DFT results

gas-phase formation of ScH$_3$ and AlH$_2$Br from ScH$_2$Br and AlH$_3$ via ligand exchange
functional: ωB97X-D3(BJ)
internuclear separation of the reacting Sc–Br bond in the first reactant: 2.44 angstrom
Mayer's bond order for the reacting scandium-bromine bond in the first-listed reactant: 1.01
atomic charge of Sc in the first reactant from Hirshfeld population analysis: 0.69 e
r(Al-H) for the reacting bond of reactant 2: 1.59 angstrom
Mayer bond order of the second reactant's reacting aluminum–hydrogen bond: 0.95
Al Hirshfeld charge (reactant 2): 0.49 e